Simulation summary

| crystal | space group | method | α_direct at λ = 589 nm [per μm] |
|---|---|---|---|
| monoclinic CeCs₂S₄Sn | P2/m | r2SCAN+rVV10 shifted to the HSE06 gap | 3.3 |
| orthorhombic Cr₁₀O₁₅Sr | Cmce | r2SCAN+U shifted to the HSE06 gap | 7.4 |